Computed values

At the r²SCAN with spin-orbit coupling level, CsHgCl$_3$ in I4/mcm, #140 shows a spin splitting at the top of the valence band with the r2SCAN meta-GGA of 0.000 meV, a Rashba parameter at the VBM (r2SCAN) of 0.00 eV Å, a CB-edge spin splitting Δ$_c$ from r2SCAN of 0.000 meV, a Rashba coupling strength α$_R$ at the bottom of the conduction band in r2SCAN of 0.00 eV Å and a valley splitting at the valence band maximum (r2SCAN) of 0.000 meV.

According to HSE06, LiMgPdSn-type TiFeCoAl has a calculated minimum vertical gap between the valence and conduction bands of 1.45 eV.